Computed values

| formula | symmetry | case | theory | result |
|---|---|---|---|---|
| NiAs-type NbS | P6₃/mmc, No. 194 | -1.5% [112̄0] uniaxial strain | PBEsol+DMFT | largest screened d-shell local moment in the paramagnetic phase 0.131 μ_B; largest instantaneous d-shell magnetic moment 1.693 μ_B; quasiparticle mass enhancement 1/Z 1.123 |
| Pb₂Sr₃Ba₃SbGe₃ | C2, No. 5 | -2% (010) biaxial strain | r²SCAN | density of states within about 0.4 eV of the Fermi energy 0.483 states/eV per atom; energy difference ΔE with respect to the unstrained lattice 6.769 meV atom⁻¹; average in-plane normal stress (+ tensile, − compressive) -1.616 GPa |